Crystal; Space group; System; Functional; Remark; net p-electron spin within the atom's projector augmented-wave sphere [electrons]
monoclinic HfO2; P21/c; interstitial Co, charge 0, spin 1/2, about C1 symmetry, nucleus: O with 1 Co at 2.01 Å and 3 Hf at 2.12 to 2.16 Å, 2.01 Å from the atom with the most spin; HSE06; -; 0.015
theta-Al2O3; C2/m, monoclinic; aluminum vacancy (V_Al), charge +2, spin 3/2, on the Al site with 4 O at a mean 1.77 Å, about C1 symmetry, nucleus: O with 1 O at 1.32 Å and 2 Al at 1.92 to 2.10 Å, 5.35 Å from the atom with the most spin; HSE06; "a lower, rearranged state exists; the state is in doubt; the ground state is unsure"; 0.252